1. rhombohedral TlZn25PS25 [R3]: DFT (r2SCAN) enthalpy of formation -0.92 eV atom⁻¹
2. Ga2In2AsSb3 grown cation-first on InAs that is strained by +0%: HSE06 with PBE spin-orbit shift and PBE potential alignment (remark: positive if it keeps its carrier in the second material) valence-band discontinuity ΔEV -0.544 eV, CB offset 0.398 eV
3. solid solution of 5 mol% MgTe in ZnTe, P-doped at a level of 10^19.55 cm⁻³, after growth at 700 °C with anion share 0.45: VASP (PBEsol with hybrid band edges) decimal logarithm of the hole number density per cubic centimetre 19.54, log10 of the compensating charge concentration in cm⁻³ 17.96, dopant chemical potential relative to saturation 0.502 eV
4. three-coordinated vacancy in the HfO2 layer of a HfO2 (5 nm)/SiO2 (3.5 nm) stack: VASP (PBEsol, Makov-Payne) EB 0.000 eV, memory window (MW) 4.18 V, log10 retention time (s) 8.47, base-10 logarithm of the erase time t_erase in s -0.384
5. Be-doped BAs (10^18.05 cm⁻³) grown at 900 °C with an anion share of 1: our DFT code (r2SCAN) decimal logarithm of the hole number density per cubic centimetre 17.90, acceptor level EA 0.0464 eV, log₁₀ solid solubility (cm⁻³) 19.52, dopant chemical potential relative to saturation -0.618 eV
6. monoclinic MgAu8 [C2/m]: DFT (r2SCAN) V/N 17.5 A^3/atom
7. hexagonal SrPtP [P63/mmc]: DFT (r2SCAN) magnetization M 0.00 μB/atom
8. cubic Li3Ir4Ga8 [Pm-3m]: DFT (r2SCAN) magnetization M 0.00 μB/atom
9. hexagonal Ac3Mg3Ni2Zn(10-10) surface [P-62m], spin-restricted: DFT (r2SCAN) surface energy γ 0.86 J m⁻²
10. ScGa5(BO3)6 [P-3]: DFT (r2SCAN) K0 208 GPa
11. α-sodium aluminum dioxide [R-3m]: hybrid DFT (HSE06) calculated direct gap Eg^dir 6.90 eV
12. cubic Co2S(100) surface [Fm-3m], spin-restricted: DFT (PBE) workfunction 5.08 eV